First-principles data

Compound; System; Functional; Remark; Average tail tilt angle from the surface normal [degrees]
unmodified MgO (100) surface; ordered monolayer of the amine C4H11N (R-NH2 → RNH2*, R = butyl), 4.55 molecules/nm², 2 per cell; rev-vdW-DF2; "this kind of calculation missed its lab check; such tilts were far too large"; 40
anatase-type TiO2 with a clean exposed (101) plane; ordered monolayer of the carboxylic acid C7HF5O2 (R-COOH → RCOO* + H*, R = pentafluorophenyl, H* on a surface anion), 3.45 molecules/nm², 2 per cell; rev-vdW-DF2; "this kind of calculation missed its lab check; such tilts were far too large"; 37
unmodified RuAl (110) surface; ordered monolayer of the amine C4H11N (R-NH2 → RNH2*, R = butyl), 5.32 molecules/nm², 2 per cell; rev-vdW-DF2; "this kind of calculation missed its lab check; r2SCAN+rVV10's magnetism here may be an artefact; such tilts were far too large"; 11
bare (111)-oriented aluminum surface; ordered monolayer of the phosphonic acid C12H27O3P (R-PO(OH)2 → RPO3* + H2, R = dodecyl), 4.15 molecules/nm², 2 per cell; rev-vdW-DF2; "this kind of calculation missed its lab check; such tilts were far too large"; 43